Q: What does r²SCAN give for TiTa6Sn in Amm2?
A: The m(Ti) is 0.17 μ_B.

Q: What does r²SCAN+rVV10 give for C8H4Cl12CuN6 in P-1?
A: The m(Cu) is 0.63 μ_B.

Q: What does r²SCAN+U give for NaPuCl4 in P4/mmm?
A: The m(Pu) is 4.80 μ_B.

Q: What does r²SCAN give for La4Pt6O19 in I23?
A: The m(Pt) is 0.13 μ_B.

Task: estimate the r²SCAN+U result for TlBaUBr6 in P-31c.
Answer: m(U) 2.79 μ_B

Task: estimate the r²SCAN result for Zr4Co3Ir in Pmmm.
Answer: m(Ir) 0.21 μ_B

Q: What does r²SCAN give for MnS2 in Fd-3m?
A: The m(Mn) is 3.04 μ_B and the m(S) is -0.10 μ_B.
Experimentally, MnS2 (Pa-3) has an ordered moment of 5 μB (for Mn, 4.2 K).

Q: What does r²SCAN+U give for AgFeO3 in R-3?
A: The m(Ag) is -0.56 μ_B, the m(Fe) is 3.71 μ_B and the m(O) is -0.17 μ_B.

Task: estimate the r²SCAN result for Y4GaBi in C2/c.
Answer: m(Ga) -0.06 μ_B and m(Bi) -0.05 μ_B

Q: What does r²SCAN give for K2MnCrN4 in C2?
A: The m(Cr) is 0.50 μ_B.

Task: estimate the r²SCAN result for Sc2CoNiC in P4/mmm.
Answer: m(Sc) -0.05 μ_B, m(Co) 1.05 μ_B and m(Ni) 0.60 μ_B

Q: What does r²SCAN+U give for NaMnScF6 in P4_2nm?
A: The m(Mn) is 4.27 μ_B.

Q: What does r²SCAN give for Zr6CoZn in I4/mmm?
A: The m(Co) is 1.65 μ_B.

Task: estimate the r²SCAN result for Co2RhPt in P4/mmm.
Answer: m(Co) 2.22 μ_B, m(Rh) 0.95 μ_B and m(Pt) 0.34 μ_B

Task: estimate the r²SCAN result for La2RhIr3As4 in P-4m2.
Answer: m(Rh) 0.33 μ_B

Task: estimate the r²SCAN result for CaCu(CO3)2 in P-1.
Answer: m(Cu) 0.71 μ_B